Simulation summary

| compound | symmetry | method | remark | result |
|---|---|---|---|---|
| Sc(SO4)Cl | P4/nmm | DFT-r2SCAN | - | formation energy relative to the convex hull 13 meV per atom; E<sub>coh</sub> per atom 5.08 eV/atom; density 2.74 g/cc |
| Nb<sub>2</sub>V<sub>5</sub>W<sub>2</sub> | P-1 | DFT-r2SCAN | - | number of electrons in occupied 4d states per Nb atom 4.4; occupied Nb 4d band centre relative to E<sub>F</sub> -1.91 eV; number of electrons in occupied 3d states per V atom 3.9; occupied V 3d band centre relative to E<sub>F</sub> -1.39 eV; number of electrons in occupied 5d states per W atom 5.0; occupied W 5d band centre relative to E<sub>F</sub> -2.38 eV |
| HfZrNiP | P21/m | DFT-r2SCAN | - | single-crystal elastic constant C46 5.8 GPa |
| Sc2Pt4AlGe | Amm2 | DFT-r2SCAN | - | ρλ along the worst axis 47.1 ×10⁻¹⁶ Ω m² |
| Pr(NO<sub>3</sub>)<sub>3</sub>·6H<sub>2</sub>O | P-1 | r²SCAN+rVV10 | - | number of electrons in occupied 2p states per O atom 4.7; occupied O 2p band center relative to the valence band maximum -3.20 eV |
| GdB<sub>6</sub>O<sub>9</sub>(OH)<sub>3</sub> | R3c | DFT-HSE06 | - | calculated E<sub>gap</sub> 7.95 eV |
| SrAuScTe<sub>3</sub> | P2<sub>1</sub>/m | r²SCAN+rVV10 | - | bulk modulus B<sub>0</sub> 42 GPa |
| Ho<sub>2</sub>SiI<sub>2</sub> | R-3m | DFT-HSE06 | 4f levels left out | calculated E<sub>gap</sub> 0.37 eV |